First-principles data

| Crystal | System | Theory | Distance from the Pd atom to its nearest neighbour, S (charge 0) [Å] | Displacement of the Pd atom from the lattice site (charge 0) [Å] | Distance from the Pd atom to its nearest neighbour, S (charge -1) [Å] | Displacement of the Pd atom from the lattice site (charge -1) [Å] | Distance from the Pd atom to its nearest neighbour, S (charge -2) [Å] | Displacement of the Pd atom from the lattice site (charge -2) [Å] |
|---|---|---|---|---|---|---|---|---|
| 1T-HfS2 | Pd substitutional on Hf (Pd_Hf) | DD-RSH-CAM | 2.42 | 0.00 | 2.41 | 0.00 | 2.40 | 0.03 |